First-principles data

[r2SCAN+rVV10] C2H2AgN3 [P-1]: H 1s orbital occupancy per atom = 0.7, centre of gravity of the occupied H 1s states with respect to the top of the valence band = -7.33 eV